{"compound": "rhombohedral KLaO2", "space_group": "R-3m", "method": "DFT-HSE06", "theoretical energy gap [eV]": 5.22}
{"compound": "rhombohedral CsBiF6", "space_group": "R-3", "method": "DFT-r2SCAN", "theoretical energy gap [eV]": 3.94}
{"compound": "trigonal Ti30WMo6N39", "space_group": "P3", "method": "DFT-r2SCAN", "V/N [Å3/atom]": 9.7}
{"compound": "Ba3Sb2O8", "space_group": "R-3m", "method": "DFT-HSE06", "theoretical lowest direct bandgap [eV]": 4.67, "theoretical E_g^SOC [eV]": 4.65}
{"compound": "cubic SiO2", "space_group": "I-43m", "measured": "SiO2 (hexagonal): density 2650 kg/m³ (298 K); SiO2 (quartz, P3121): cohesive energy 1851 kJ/mol (0 K)", "method": "DFT-r2SCAN", "mass density [g/cm³]": 1.78, "ΔE vs. competing phases [meV per atom]": 16, "crystal binding energy relative to isolated atoms [eV per atom]": 6.46}
{"compound": "monoclinic Mn2GaCrS4", "space_group": "P21/m", "method": "DFT-r2SCAN", "remark": "the magnetic order is undecided", "largest site-resolved magnetic moment [μ_B]": 4.02, "magnetization [T]": 0.00, "magnetic energy difference ΔE = E_other − E_FM (lowest-energy other order) [meV per magnetic atom]": -106.6}
{"compound": "orthorhombic Ba4NiO5", "space_group": "Immm", "method": "DFT-r2SCAN", "mass density [g/cm³]": 6.21, "ΔE vs. competing phases [meV per atom]": 22, "crystal binding energy relative to isolated atoms [eV per atom]": 5.16}
{"compound": "trigonal Ni2Ga3(02-21)", "space_group": "P-3m1", "system": "nonmagnetic calculation", "method": "DFT-r2SCAN", "workfunction [eV]": 4.37}
{"compound": "cubic Ru2ZnSn(1 1 0)", "space_group": "Fm-3m", "method": "DFT-PBEsol", "surface formation energy [J/m^2]": 1.84}
{"compound": "tetragonal MgNi2H3", "space_group": "I4/mmm", "method": "DFT-r2SCAN", "V/N [Å3/atom]": 7.7}
{"compound": "hexagonal Hf5Ru8Pt15B4", "space_group": "P-6m2", "method": "DFT-r2SCAN", "enthalpy of formation [eV per atom]": -0.70}
{"compound": "cubic Ta3Ru8Al3Sn2(1 1 0)", "space_group": "Pm-3m", "method": "r²SCAN+rVV10", "surface formation energy [J/m^2]": 2.68}
{"compound": "monoclinic ordered CaHf0.5Ti0.5O3", "space_group": "P21/c", "system": "neutral O-site vacancy", "method": "PBE0", "ΔM_tot per vacancy [μ_B]": 0.00}
{"compound": "monoclinic Sc5GeSe5", "space_group": "C2/m", "method": "DFT-r2SCAN", "particle elongation (Gibbs–Wulff construction)": 1.05, "flatness of the Wulff construction": 1.1, "area fraction of the dominant facet family in the Wulff shape [%]": 36, "Wulff-shape surface energy Σγ_hkl A_hkl/ΣA_hkl [J/m^2]": 0.60, "formation energy at a particle size of 5 nm [eV per atom]": -1.669, "sphericity (Wulff construction)": 0.82}
{"compound": "monoclinic Cs12Ag5Bi6CuBr36", "space_group": "C2/m", "method": "DFT-HSE06", "theoretical energy gap [eV]": 2.32}
{"compound": "orthorhombic KCdCl3", "space_group": "Pnma", "method": "DFT-HSE06", "theoretical lowest direct bandgap [eV]": 5.23}